DFT results

NaScTe2 (R-3m, #166)
functional: DFT-r2SCAN
Debye temperature Θ_D from the average sound velocity: 236.7 K

altaite (lead telluride)
functional: GFN1-xTB (tight binding)
Debye temperature Θ_D from the average sound velocity: 247.2 K
observed: Debye temperature 136 K (from elastic constants, ultrasonic wave velocity)

TaRh2Co (Ama2, #40)
functional: DFT-r2SCAN
Debye temperature Θ_D from the average sound velocity: 438.1 K

In2B2As3P (Fmm2, #42)
functional: PET-OMat-S (machine-learned potential)
Debye temperature Θ_D from the average sound velocity: 319.2 K

Sc6UO12 (R-3)
functional: DFT-PBEsol
Debye temperature Θ_D from the average sound velocity: 532.5 K

La4CuAg5 (Amm2, #38)
functional: DFT-PBEsol
Debye temperature Θ_D from the average sound velocity: 168.2 K

Sr2HgPAs (Cmc21, #36)
functional: DFT-r2SCAN
Debye temperature Θ_D from the average sound velocity: 239.6 K

BaCaPH (P63mc, #186)
functional: DFT-PBEsol
Debye temperature Θ_D from the average sound velocity: 257.4 K